Calculated properties

When Ta$_{3}$VO$_{10}$ (space group Pm, no. 6) (uniaxially strained by +2% along [100]) is calculated with PET-OMat-S (machine-learned potential), the energy relative to the unstrained structure is 3.169 meV/atom and the uniaxial tensile stress (negative in compression) is 3.465 GPa. When TaNb$_{2}$CN$_{2}$ (space group P$\bar{6}$m2, no. 187) ((0001)-plane biaxial strain: +1.5%) is calculated with GGA-PBEsol, the atomic volume is 11.1 A^3/atom. We ran GGA-PBE on PdNi3Si4 (space group Pm) and found that its heat of formation is -0.46 eV per atom. We ran GGA-PBE on Pd$_{6}$GeSi$_{2}$ (space group P$\bar{6}$, no. 174) (remark: doubtful: the k-mesh, or the interpolation on it, may be too coarse) and found that its electronic density of states near the Fermi level (within about 0.2 eV) is 0.224 states/eV per atom.